Crystal	Space group	System	Functional	Result
CH3N3O2Se	P-1	-	HSE06+D3	computed smallest direct gap 5.204 eV
SrHOBr	P63mc	-	SevenNet-0 (machine-learned potential)	elastic constant C44 8.98 GPa; Poisson's ratio (Hill average) 0.313; longitudinal speed of sound in a polycrystal 3.688 km/s; transverse speed of sound in a polycrystal 1.925 km/s; elastic Debye temperature 232.5 K
MgMnNi2N	P4/mmm	-	PBEsol	density of states within about 0.2 eV of the Fermi level 0.661 states/eV per atom; spin polarisation near the Fermi level -2.07 %; largest spin moment on one atom 1.846 μB; magnetocrystalline anisotropy (positive for an easy axis) -0.023 meV/atom; magnetocrystalline anisotropy per volume (positive for an easy axis) -0.334 MJ/m³; orbital moment of the most magnetic element 0.051 μB
Sr2CoGe	R3m	+2% uniaxial deformation along [0001]	r2SCAN	computed band gap 0.00 eV
ordered Na0.5Li0.5ScS2	P3m1	under 8 GPa pressure	PET-OMat-S (machine-learned potential)	volume 17.3 Å³/atom
Ta2Cd	I4/mmm	-	SOGGA	density of states within about 0.2 eV of the Fermi level 1.091 states/eV per atom; mean Fermi velocity 3.183 10⁵ m/s; elastic constant C11 191.0 GPa; elastic constant C12 204.1 GPa; elastic constant C13 121.4 GPa; elastic constant C33 192.1 GPa
TaVPt2Se8	P-1	-	PBEsol+DMFT	largest lasting moment of a d shell in the paramagnet 2.003 μB; largest instantaneous moment of a d shell 2.447 μB
B7N3P3As	Imm2	+2.4% uniaxial deformation along [001]	HSE06	computed smallest direct gap 1.246 eV